DFT results

| Crystal | Symmetry | Theory | Formation enthalpy [eV/atom] |
|---|---|---|---|
| Sr2IrGa | No. 160 | rev-vdW-DF2 | -0.45 |